DFT results

## Hf2ZrTiO8 (hafnium zirconium titanium oxide) (C2/m), +1.5% (001) biaxial strain, out-of-plane dimension fixed
evGW0@r2SCAN results
calculated band-gap energy: 4.66 eV

## TaW3Se8 (Imm2), +1% uniaxial strain along [100]
DFT-LDA results
calculated band-gap energy: 0.00 eV

## Cd2Sn2SiO8 (C2/m), at 7.5 GPa
BEEF-vdW results
calculated band-gap energy: 1.24 eV

## BaAs2Cl8 (C2/m)
MN15 results
calculated band-gap energy: 5.57 eV

## InNbS3 (indium niobium sulfide) (P21/m), at the lattice parameters of AuNbS3
HSE06+D3(BJ) results
calculated band-gap energy: 0.00 eV

## NaAlS2 (sodium aluminum sulfide) (R-3m)
hybrid DFT (HSE06) results
calculated band-gap energy: 1.97 eV

## ZrMo2Se4Te2 (Cm), +1.5% biaxial strain in the (010) plane
r2SCAN+rVV10 results
calculated band-gap energy: 0.00 eV

## Ga6AlPSb6 (Imm2), -3% (001) biaxial strain, out-of-plane dimension fixed
r2SCAN+rVV10 results
calculated band-gap energy: 0.58 eV